{"compound": "amorphous SiO2 with 4.1 OH per nm²", "system": "band of the symmetric Ru-C stretch of CH bonded to two C and Ru (mixed with the Ru-O stretch of OH bonded to Ru and Si; one mode per cell) at the reacting site before the step O-H* + O-Ru(C5H5)* → (O)2Ru* + CpH (earlier: RuCp2 binds at O-H and loses Cp as CpH), 1.5 nm² cell", "method": "GGA-PBEsol", "remark": "one small patch, and a learned potential made the glass", "mean bond distance of the stretching bonds [Å]": 2.094}